Calculated properties

formula & symmetry & functional & result \\
\hline
MgZnTe$_2$ & Pmn2$_1$, no. 31 & r2SCAN+rVV10 & energy above hull 21 meV/atom; cohesive energy 2.89 eV/atom; density 4.67 g/cm³; formation energy with spin-orbit coupling -0.751 eV/atom \\
Rb$_4$ScNp$_3$S$_8$ & R$\bar{3}$m, no. 166 & r2SCAN+rVV10 & site moments (Sc) 0.06 μB; site moments (Np) 3.63 μB \\
Rh$_4$Ga$_3$Si & I4/mmm, no. 139 & DFT (r2SCAN) & volume 13.4 Å³ per atom \\
CrAu$_8$Zn$_2$ & C2/m, no. 12 & DFT (r2SCAN) & states at the Fermi level per eV per atom of its element (Cr 3d) 0.62; states at the Fermi level per eV per atom of its element (Au 5d) 0.076; states at the Fermi level per eV per atom of its element (Zn 3d) 0.005 \\
Ni$_3$Pd$_2$AuSe$_8$ & R3m, no. 160 & DFT (r2SCAN) & net moment 0.09 μB per atom \\
MgPd$_2$ZnAl$_2$ & P$\bar{3}$m1, no. 164 & DFT (r2SCAN) & quadrupole coupling size (Pd) 2.87 MHz; highest NQR line (Pd) 0.862 MHz; field gradient Vzz (Zn) -0.51 ×10²¹ V/m²; field gradient's asymmetry (Zn) 0.00; quadrupole coupling size (Zn) 1.50 MHz; highest NQR line (Zn) 0.451 MHz \\
Mg$_6$MnCrO$_8$ & P4/mmm, no. 123 & r2SCAN+U & nearest neighbours (Cr–O) 2.07 Å; nearest neighbours (Mg–O) 2.09 Å; nearest neighbours (Mn–O) 2.15 Å \\
Sr$_3$GaO & Pm$\bar{3}$m, no. 221 & r2SCAN+rVV10 & mean Bader basin volume (Sr) 21.1 Å³; mean Bader basin volume (Ga) 52.7 Å³; mean Bader basin volume (O) 16.5 Å³ \\
Y3Mg3Ag2 & P-62m & DFT (r2SCAN) & resistivity times mean free path along worst axis 21.5 ×10⁻¹⁶ Ω m² \\
ZnIn2CrCl6 & Cm & r2SCAN+U+rVV10 & electrons per atom (filled shells, Zn 3d) 10; band centre from the valence band top (filled shells, Zn 3d) -7.09 eV; electrons per atom (filled shells, In 5s) 1.9; band centre from the valence band top (filled shells, In 5s) -2.43 eV; electrons per atom (filled shells, In 5p) 0.8; electrons per atom (filled shells, Cr 3d) 4.6 \\
AuZr$_6$N$_4$ & Cmcm, no. 63 & DFT (r2SCAN) & absorption of a small sphere in water (400 to 700 nm) 21 μm²/μm³; absorption of a small sphere in water (700 to 1350 nm) 5.2 μm²/μm³ \\
CaAu$_8$Zn$_4$ & I4/mmm, no. 139 & DFT (r2SCAN) & colour CIELAB (L*) 91; colour CIELAB (a*) -1; colour CIELAB (b*) 4; colour CIELAB (C*) 4 \\
C20H12N4NiS8 & P-1 & r2SCAN+rVV10 & states at the Fermi level per eV per atom of its element (Ni 3d) 0.78; states at the Fermi level per eV per atom of its element (C 2p) 0.059; states at the Fermi level per eV per atom of its element (N 2p) 0.041; states at the Fermi level per eV per atom of its element (H 1s) 0.007; states at the Fermi level per eV per atom of its element (S 3p) 0.36 \\
ScCuAl$_4$ & Cmcm, no. 63 & DFT (r2SCAN) & colour CIELAB (L*) 83; colour CIELAB (a*) -1; colour CIELAB (b*) -2; colour CIELAB (C*) 2 \\
YScNb$_2$Ge$_2$ & P4mm, no. 99 & DFT (r2SCAN) & elastic constant (C11) 154 GPa; elastic constant (C12) 129 GPa; elastic constant (C13) 60.3 GPa; elastic constant (C33) 201 GPa; elastic constant (C44) 64.2 GPa; elastic constant (C66) 108 GPa \\
NaBaScSi$_2$O$_7$ & P2$_1$/m, no. 11 & DFT (r2SCAN) & shear modulus 47.3 GPa; Young's modulus 122 GPa; Poisson ratio 0.29; density 3.87 g/cm³; hydrostatic bulk modulus 94.6 GPa; universal anisotropy index 1.2 \\